rVV10 gives hexagonal PbAt2 [#186] (+2.4% [11-20] uniaxial strain) (remark: without LO-TO splitting) a highest optical phonon frequency at Γ of 104 cm-1.